Simulation summary

formula & symmetry & system & method & result \\
\hline
Bi3SbSSeTe4 & #8 & - & r2SCAN+D3(BJ) & D_calc 7.161 g/cm³; mean nearest-neighbour distance 2.945 Å; length of lattice vector a 20.39 Å; cell length b 4.252 Å; lattice constant c 7.381 Å; β (conventional cell) 96.71 degrees \\
CaCu4In & #216 & -0.75% uniaxial strain along [001] & r²SCAN & D_calc 7.341 g/cm³; mean nearest-neighbour distance 2.665 Å; shortest center-to-vertex distance in the Cu coordination polyhedron 2.517 Å; longest Cu–X distance (X = first-shell neighbor) 2.557 Å; average lateral strain 0.253 % \\
Zr3HfTi2Ge2Si & #38 & - & r²SCAN & D_calc 7.183 g/cm³; mean nearest-neighbour distance 2.689 Å; length of lattice vector a 3.772 Å; cell length b 12.32 Å; lattice constant c 7.173 Å; average distance from Ti to its 12 nearest neighbors 2.953 Å \\
Tl2SBr3Cl3 & #42 & - & HSE & D_calc 4.907 g/cm³; mean nearest-neighbour distance 2.643 Å; length of lattice vector a 10.11 Å; cell length b 10.28 Å; lattice constant c 10.25 Å; mean nearest-neighbour (NN) separation for chlorine 2.305 Å \\
Li6PO5F & #216 & - & r²SCAN & D_calc 2.144 g/cm³; mean nearest-neighbour distance 1.834 Å; length of lattice vector a 8.101 Å; average F-site bond length (12 nearest neighbors) 2.867 Å \\
SrLaAg2P2 & #164 & - & r²SCAN & D_calc 6.072 g/cm³; mean nearest-neighbour distance 2.761 Å; length of lattice vector a 4.352 Å; lattice constant c 8.407 Å; average Ag-site bond length (3 nearest neighbors) 2.513 Å \\
Ni2Ag2SnSb & #99 & - & r²SCAN & D_calc 9.335 g/cm³; mean nearest-neighbour distance 2.600 Å; length of lattice vector a 3.846 Å; lattice constant c 6.900 Å; average Ni-site bond length (9 nearest neighbors) 2.739 Å \\
CsSiO6I & #149 & - & HSE & D_calc 4.464 g/cm³; mean nearest-neighbour distance 1.948 Å; length of lattice vector a 4.887 Å; lattice constant c 6.904 Å; average Si-site bond length (6 nearest neighbors) 1.798 Å \\